Calculated properties

With DFT (r2SCAN), we obtain for As12Ru4Y [No. 204] an Y 4d PDOS at EF (states/eV/Y atom) of 0.12, a Ru 4d PDOS at EF (states/eV/Ru atom) of 0.41, an As 4s PDOS at EF (states/eV/As atom) of 0.011 and an As 4p PDOS at EF (states/eV/As atom) of 0.37.